{"formula": "4H-SiC", "sg": "P63mc", "case": "(10-10) surface, 10.7 Å film, hydrogen-capped", "xc": "PBE+D3", "conduction band minimum below the vacuum level [eV]": 2.42}
{"formula": "cubic CsO4Cl(001) surface", "case": "thickness t = 8.1 Å", "xc": "DFT-LDA", "conduction band minimum below the vacuum level [eV]": 1.80}
{"formula": "WTe2", "case": "atomically thin sheet, with -0.75% equibiaxial strain applied in the sheet plane", "xc": "MS2", "conduction band minimum below the vacuum level [eV]": 3.64}
{"formula": "Cd2HgF6(100) surface", "sg": "Immm, no. 71", "case": "thickness t = 5.8 Å", "xc": "PBE+D3", "conduction band minimum below the vacuum level [eV]": 4.38}
{"formula": "AgHF2(11-20) surface", "sg": "R-3m, no. 166", "case": "thickness t = 5.6 Å", "xc": "DFT (PBE)", "conduction band minimum below the vacuum level [eV]": 3.83}
{"formula": "CsHF2", "case": "(100)-oriented slab, around 9 Å in thickness, indices relative to the ordered structure's axes, outermost F exchanged for Cl", "xc": "DFT (PBEsol)", "conduction band minimum below the vacuum level [eV]": 2.03}
{"formula": "Sb2AsClBr2", "sg": "Pmn21, no. 31", "case": "atomically thin sheet, 1L", "xc": "PBEsol+D3(BJ)", "remark": "doubtful: the cell's symmetry or starting geometry may have kept it from a lower structure", "conduction band minimum below the vacuum level [eV]": 4.37}
{"formula": "SiP", "case": "As_P center (site 2 of 3) in a sheet, site fraction 1/18", "xc": "PBE0@PBE", "remark": "doubtful", "conduction band minimum below the vacuum level [eV]": 3.23}
{"formula": "InSb", "case": "(110)-oriented slab, roughly 9 angstroms thick", "xc": "SCAN", "conduction band minimum below the vacuum level [eV]": 3.96}
{"formula": "InGaS3", "sg": "R32", "case": "(10-10) surface, 7.4 Å film", "xc": "PBE+D4", "conduction band minimum below the vacuum level [eV]": 5.02}
{"formula": "InGaSb2(11-20) surface", "sg": "P3m1, no. 156", "case": "thickness t = 8.9 Å", "xc": "HSE03", "conduction band minimum below the vacuum level [eV]": 3.70}
{"formula": "CsLiBr2(100) surface", "sg": "P4/nmm, no. 129", "case": "thickness t = 7.8 Å", "xc": "PBE+D3", "conduction band minimum below the vacuum level [eV]": 1.84}
{"formula": "NbN", "sg": "I41md", "case": "(110) surface, 6.2 Å film", "xc": "DFT (PBE)", "conduction band minimum below the vacuum level [eV]": 2.79}
{"formula": "zinc-blende GaN", "sg": "F-43m", "case": "(110) surface, 7.9 Å film", "xc": "PBEsol+D3", "conduction band minimum below the vacuum level [eV]": 4.21, "experiment": "GaN (wurtzite, P63mc): electron affinity 4.1 eV (298 K)"}
{"formula": "Rb4HCl3(110) surface", "sg": "P4/mmm, no. 123", "case": "thickness t = 12.9 Å", "xc": "DFT (PBE)", "conduction band minimum below the vacuum level [eV]": 0.84}
{"formula": "In2Ga2AlSb5(11-20) surface", "sg": "R3m, no. 160", "case": "thickness t = 9.0 Å", "xc": "revTPSS", "conduction band minimum below the vacuum level [eV]": 3.90}